First-principles data

formula  space group  theory  calculated bandgap energy [eV]
MgCd2S3  Imm2  SCAN  2.18